Simulation summary

CrV(P₂O₇)₂ (space group P1, No. 1) was studied in r²SCAN+U (remark: without scattering by spins), where its lattice thermal conductivity along a at 600 K by the Boltzmann equation in r2SCAN+U equals 2.64 W/(m K), its lattice thermal conductivity along b at 600 K by the Boltzmann equation in r2SCAN+U equals 2.17 W/(m K), its lattice thermal conductivity along c at 600 K by the Boltzmann equation in r2SCAN+U equals 1.82 W/(m K), its lattice thermal conductivity in its best direction at 600 K by the Boltzmann equation in r2SCAN+U equals 2.73 W/(m K) and its mean lattice thermal conductivity with one isotope of each element at 600 K by the Boltzmann equation in r2SCAN+U equals 2.15 W/(m K).
HoFeO3 (space group Pnma) was studied in r²SCAN+U (remark: without scattering by spins), where its lattice thermal conductivity along a at 600 K by the Boltzmann equation in r2SCAN+U equals 2.81 W/(m K), its lattice thermal conductivity along b at 600 K by the Boltzmann equation in r2SCAN+U equals 2.66 W/(m K), its lattice thermal conductivity along c at 600 K by the Boltzmann equation in r2SCAN+U equals 2.93 W/(m K), its lattice thermal conductivity in its best direction at 600 K by the Boltzmann equation in r2SCAN+U equals 2.93 W/(m K) and its mean lattice thermal conductivity with one isotope of each element at 600 K by the Boltzmann equation in r2SCAN+U equals 2.81 W/(m K).